DFT results

Ni3Pd5 (space group P4/mmm) by DFT (r2SCAN) (remark: the crystal is unstable) → ΔE_rxn for releasing Ni(s) -0.11 eV per Ni atom